According to r²SCAN, the CoZnSb₂ (011̄1) surface (P3̄m1, trigonal) (without spin polarization) has a work function of 4.45 eV.

According to TASK, K₂UO₄ (I4/mmm, tetragonal) has a computed band gap of 2.43 eV.

At the an estimate of Ce³⁺'s light (r2SCAN+U ΔSCF and a learned potential's force constants, scaled to measurement) level, Ba₂LaSbO₆ (R3̄, rhombohedral) shows an estimated energy of Ce³⁺'s 5d-4f emission of 3.05 eV.

At the r²SCAN level, the TiIrZn (112̄0) surface (P3̄m1, trigonal) shows a surface energy of 1.88 J/m².